DFT results

tetragonal Co$_{6}$NbTi [P4/mmm, #123], +1% strain applied along the [001] axis | SevenNet-0 (machine-learned potential) | volume 11.9 Å³/atom